Cd2SSe in P-4m2, #115 (biaxially strained by -1.5% in the (001) plane) was studied in PET-OMat-S (machine-learned potential), where its volume equals 27.7 Å³ per atom.

Within PBE, CaGa2As2 in R-3m, #166 (+2% strain along the [11-20] axis, no transverse cell relaxation) is found to have a mean distance to the nearest neighbour of 2.619 Å, a shortest distance from As to its first shell of neighbours of 2.554 Å and a longest distance from As to its first shell of neighbours of 2.579 Å.

Within MACE-MPA-0 (machine-learned potential), Mg2Zn2S3Se in P3m1, #156 is found to have a bulk modulus of 59 GPa.

Within PBE, cesium lead bromide in Amm2, #38 (remark: doubtful: it includes the strain energy of another functional's geometry) is found to have an energy relative to the Pnma structure of 4.95 meV/atom.

AlBNP in Cm, #8 was studied in r2SCAN (remark: doubtful: it includes the strain energy of another functional's geometry), where its energy of formation equals -0.46 eV per atom.

BaSnP2O8 in P-3m1, #164 was studied in PET-OMat-S (machine-learned potential), where its lowest optical phonon at the zone centre (negative if imaginary) equals -110.2 cm⁻¹.

Within SevenNet-0 (machine-learned potential), BSbO4 in P3_121, #152 is found to have an elastic constant C44 of 27.48 GPa, a Poisson's ratio (Hill average) of 0.240, a longitudinal speed of sound in a polycrystal of 4.106 km/s, a transverse speed of sound in a polycrystal of 2.401 km/s and an elastic Debye temperature of 344.2 K.

barium disulfide in C2/c, #15 was studied in PBE, where its bulk modulus equals 36 GPa.